Calculated properties

V_O near the Al₂O₃/Al₀.₂₅Ga₀.₇₅N(0001) interface, 4.8 Å into the amorphous Al2O3 from interface 1, the Ga face, (0001), of Al0.25Ga0.75N against Al2O3, at a site bonded to 3 Al by DFT-r2SCAN (remark: one site in one model; a nearby site is lower; a lower state of another sort isn't counted; not converged with the cell's size; a lower structure may be missing; the same calculation in HSE06 missed its lab check) → defect transition level (+2/+1) above EV of Al₀.₂₅Ga₀.₇₅N 1.28 eV
N vacancy near the interface of Si₃N₄ on polar Al₀.₂₅Ga₀.₇₅N surfaces, 1.4 Å into the amorphous Si3N4 from interface 2, the N face, (000-1), of Al0.25Ga0.75N against Si3N4, at a site bonded to 3 Si by DFT-r2SCAN (remark: one site in one model; a metastable level in HSE06; not converged with the cell's size; the same calculation in HSE06 missed its lab check) → defect transition level (0/-1) above EV of Al₀.₂₅Ga₀.₇₅N 1.85 eV
N DB with two Al back bonds and one Ga back bond near the SiO₂/Al₀.₂₅Ga₀.₇₅N interfaces on the polar faces, 1.0 Å into the Al0.25Ga0.75N from interface 2, the N face, (000-1), of Al0.25Ga0.75N against SiO2 by HISS (remark: one site in one model; the same calculation in HSE06 failed its lab check on Si and SiC) → defect transition level (0/-1) above EV of Al₀.₂₅Ga₀.₇₅N 2.23 eV